Computed values

At the r2SCAN+rVV10 level, monoclinic C8H6BrNS2 (P21, No. 4) shows a magnitude of CQ(Br) of 548 MHz and a frequency of the uppermost Br NQR line of 274 MHz.
According to r2SCAN+rVV10, trigonal RbZnScCl6 (P-31c, No. 163) has a magnitude of CQ(Zn) of 0.700 MHz, a frequency of the uppermost Zn NQR line of 0.210 MHz, a principal EFG component Vzz at the Sc site of 0.111 ×10²¹ V/m², an EFG asymmetry parameter η at the Sc site of 0.00, a magnitude of CQ(Sc) of 0.592 MHz and a frequency of the uppermost Sc NQR line of 0.127 MHz.
At the r²SCAN level, VW4Cr (P4/mmm) shows a magnitude of CQ(Cr) of 3.54 MHz and a frequency of the uppermost Cr NQR line of 1.77 MHz.
At the r2SCAN+rVV10 level, hexagonal HfS2 (P63/mmc, No. 194) shows a magnitude of CQ(S) of 0.658 MHz and a frequency of the uppermost S NQR line of 0.329 MHz.
At the r²SCAN level, ZrCu4Si2 (P42/mnm) shows a magnitude of CQ(Cu) of 5.26 MHz, a frequency of the uppermost Cu NQR line of 2.64 MHz, a principal EFG component Vzz at the Si site of 1.66 ×10²¹ V/m² and an EFG asymmetry parameter η at the Si site of 0.63.
At the r2SCAN+rVV10 level, Ba2ZnBi5 (I4mm) shows a magnitude of CQ(Zn) of 18.8 MHz and a frequency of the uppermost Zn NQR line of 5.65 MHz.
According to r²SCAN, Zr2NiAs (Amm2) has a magnitude of CQ(As) of 24.2 MHz and a frequency of the uppermost As NQR line of 13.5 MHz.
At the r2SCAN+U level, orthorhombic RbNa2TiF6 (Pnnm, No. 58) shows a magnitude of CQ(Na) of 2.61 MHz, a frequency of the uppermost Na NQR line of 1.47 MHz, a principal EFG component Vzz at the Ti site of 9.65 ×10²¹ V/m², an EFG asymmetry parameter η at the Ti site of 0.19, a magnitude of CQ(Ti) of 57.7 MHz and a frequency of the uppermost Ti NQR line of 12.3 MHz.
According to r2SCAN+rVV10, rhombohedral SrCaAg2I6 (R-3, No. 148) has a magnitude of CQ(I) of 360 MHz and a frequency of the uppermost I NQR line of 98.8 MHz.
At the r2SCAN+U level, monoclinic CuMg2Ta2O8 (C2/c, No. 15) shows a magnitude of CQ(Mg) of 7.36 MHz, a frequency of the uppermost Mg NQR line of 2.10 MHz, a principal EFG component Vzz at the Ta site of 18.0 ×10²¹ V/m², an EFG asymmetry parameter η at the Ta site of 0.28, a magnitude of CQ(Ta) of 1379 MHz and a frequency of the uppermost Ta NQR line of 293 MHz.
According to r²SCAN, monoclinic Sc3Zn2Al2 (C2/m, No. 12) has a magnitude of CQ(Al) of 3.48 MHz and a frequency of the uppermost Al NQR line of 1.00 MHz.
At the r²SCAN level, hexagonal CeCu2Al3 (P6/mmm, No. 191) shows a magnitude of CQ(Al) of 2.37 MHz and a frequency of the uppermost Al NQR line of 0.654 MHz.
At the r²SCAN level, hexagonal Sc3PdAuIn3 (P-6, No. 174) shows a magnitude of CQ(Pd) of 128 MHz, a frequency of the uppermost Pd NQR line of 38.5 MHz, a principal EFG component Vzz at the In site of -9.84 ×10²¹ V/m², an EFG asymmetry parameter η at the In site of 0.32, a magnitude of CQ(In) of 184 MHz and a frequency of the uppermost In NQR line of 30.4 MHz.
According to r²SCAN, SrMnPF (P4/nmm) has a magnitude of CQ(Mn) of 21.7 MHz, a frequency of the uppermost Mn NQR line of 6.52 MHz, a principal EFG component Vzz at the P site of -1.63 ×10²¹ V/m², an EFG asymmetry parameter η at the P site of 0.00, a principal EFG component Vzz at the F site of 1.03 ×10²¹ V/m² and an EFG asymmetry parameter η at the F site of 0.00.
According to r²SCAN, ScHfFeCu (P4mm) has a magnitude of CQ(Cu) of 11.1 MHz and a frequency of the uppermost Cu NQR line of 5.57 MHz.
At the r²SCAN level, tetragonal YAg4Al2 (I4/mmm, No. 139) shows a magnitude of CQ(Al) of 1.90 MHz and a frequency of the uppermost Al NQR line of 0.569 MHz.
At the r2SCAN+rVV10 level, triclinic C5H11IN2OS (P-1, No. 2) shows a magnitude of CQ(S) of 31.5 MHz, a frequency of the uppermost S NQR line of 17.3 MHz, a principal EFG component Vzz at the I site of 2.99 ×10²¹ V/m², an EFG asymmetry parameter η at the I site of 0.38, a magnitude of CQ(I) of 49.8 MHz and a frequency of the uppermost I NQR line of 14.5 MHz.
At the r²SCAN level, orthorhombic CsCaP3O9 (Pnma, No. 62) shows a magnitude of CQ(Ca) of 0.362 MHz and a frequency of the uppermost Ca NQR line of 0.077 MHz.
At the r²SCAN level, Mo4Mn (I4/m) shows a magnitude of CQ(Mn) of 0.836 MHz and a frequency of the uppermost Mn NQR line of 0.251 MHz.
At the r²SCAN level, monoclinic K2CdPH (P21/m, No. 11) shows a magnitude of CQ(H) of 0.019 MHz and a frequency of the uppermost H NQR line of 0.015 MHz.
According to r2SCAN+U+rVV10, monoclinic C5H11MnNO6 (Cc, No. 9) has a magnitude of CQ(Mn) of 5.14 MHz and a frequency of the uppermost Mn NQR line of 1.36 MHz.
At the r²SCAN level, monoclinic CaRu(PO4)2 (C2/m, No. 12) shows a magnitude of CQ(Ru) of 190 MHz, a frequency of the uppermost Ru NQR line of 52.1 MHz, a principal EFG component Vzz at the P site of -3.12 ×10²¹ V/m² and an EFG asymmetry parameter η at the P site of 0.25.
At the r²SCAN level, hexagonal CeRhPbH2 (P63/mmc, No. 194) shows a magnitude of CQ(H) of 0.062 MHz and a frequency of the uppermost H NQR line of 0.046 MHz.
According to r2SCAN+rVV10, rhombohedral RbNaLiAs (R3m, No. 160) has a magnitude of CQ(Na) of 5.77 MHz, a frequency of the uppermost Na NQR line of 2.88 MHz, a principal EFG component Vzz at the Li site of 0.27 ×10²¹ V/m², an EFG asymmetry parameter η at the Li site of 0.00, a magnitude of CQ(Li) of 0.262 MHz and a frequency of the uppermost Li NQR line of 0.131 MHz.